Co_4 on Si(111) terminated with 1 ML CH3, counted as one CH3 per top Si atom, non-reacted adsorption configuration; rev-vdW-DF2 (remark: the same calculation in r2SCAN+rVV10 missed its lab check; may include a change of the surface itself; an atom lies within the surface; the lowest form lies wholly beneath the top layer; the two forms lie at unlike depths, so it's no preference of shape; its magnetic state differs between methods; the flat form isn't level); energy change on going from the flat-lying to the heaped or upright form 3.75 eV
gas-phase Cu(Me-amd) + CH3 -> Cu(CH3NC(CH2)NCH3) + CH4, Me-amd: N,N'-dimethylacetamidinate; ωB97X-D3(BJ); entropy change from separated reactants to the transition state on the doublet potential energy surface at 298 K and 1 bar -133.8 J/(mol K); ZPE contribution to ΔH‡ relative to the separated reactants on the doublet surface -2.4 kJ/mol
2H-CdSe (P6₃mc) doped with Cl at 6.25% of the Se sites (1.1×10²¹ Cl per cm³), periodically repeated neutral impurity, at the pure host's r2SCAN+rVV10 lattice constants, SOC not included; LAK on r2SCAN geometries (remark: not checked against measurements); electron Fermi energy (E_F − E_c) with the donors replaced by host atoms and their electrons compensated by jellium 1.422 eV
InAlP2 (P-4m2) with Cd on 3.12% of the In sites (3.4×10²⁰ cm⁻³), ordered alloy, periodic array of neutral dopants, at the undoped r2SCAN lattice, no spin-orbit coupling; TASK on r2SCAN geometries (remark: the same calculation in HSE06 missed its lab check); hole optical mass from rigid-band filling of the pure host to the same carrier concentration 0.580 m₀; unscreened ħω_p (undoped host, rigid bands, same hole concentration) 0.899 eV
cubic vanadium metal (Im-3m), one chlorine atom captured by a single vacancy, vacancies in thermal equilibrium, HCl and H2 partial pressures of 1 bar each, neglecting compound formation; DFT-r2SCAN (remark: not checked against measurements; run without spin, though r2SCAN would give the crystal moments); log₁₀ c_eq (dissolved Cl atoms per host atom, T = 100 °C) -29.8; log₁₀ c_eq (dissolved Cl atoms per host atom, T = 400 °C) -18.1; log₁₀ c_eq (dissolved Cl atoms per host atom, T = 800 °C) -12.6
non-crystalline SiO2 carrying 4.1 Si-CH3 terminations per nm² of surface, C atom (in a molecule with no bond to the surface; bonded to 3 H and C; one of 2 alike) of intact adsorbed Hf(MeCp)2Me(OMe), surface concentration Γ = 0.69 nm⁻²; r2SCAN ΔSCF on r2SCAN+rVV10 geometries (remark: not checked against measurements; one small patch, and a learned potential made the glass); core-level C 1s binding-energy shift (relative to C bonded to 3 H and C in gaseous Hf(MeCp)2Me(OMe)) -1.17 eV; final-state (screening) part of the C 1s shift (relative to C bonded to 3 H and C in gaseous Hf(MeCp)2Me(OMe)) -0.77 eV
cubic titanium mononitride (Fm-3m), N atom adsorption on the (100) surface, vicinal (501), unreconstructed, [010] step direction, terrace width 10.5 Å, N in the middle of the terrace (1 N + 1 Ti of the terrace), 8.4 Å of step per N; DFT-PBEsol (remark: converged only to about 0.04 eV); WF shift vs. the pristine surface 0.48 eV
α-AlF3(01-12) with a single AlF3 ad-unit, ligand transfer F* + B(CH3)3 → CH3* + BF(CH3)2, which hands CH3 to the added Al atom (originally bonded to 5 F), 1.92 nm^2 surface supercell; ωB97M-V//r2SCAN+rVV10 (remark: r2SCAN+rVV10 missed its lab check on barriers; a higher saddle may lie on the way; the saddle covers only a later part of the step); intrinsic activation energy (relative to the adsorbed reactant) 1.36 eV; ΔE_TS (relative to the separated reactants) 0.67 eV; highest overall barrier between any state and a later state, with the desorption step counted 1.36 eV